With r2SCAN+rVV10//rev-vdW-DF2, we obtain for the reaction Ru(cymene)(chd)* → Ru(chd)* + cymene* on Ru(10-15) precovered with 0.6 cymene per nm² (1.69 nm² cell, chd: 1,3-cyclohexadiene, cymene: p-cymene) (remark: the same calculation in rev-vdW-DF2 missed its lab check on clean surfaces' barriers; the barrier may be far too high, as the path may not begin at the reactant's lowest pose; the search may have missed a lower arrangement of the layer; the clean surface was searched harder than the layer) a transition-state energy relative to that on the clean surface, both referenced to the gas phase of 0.70 eV.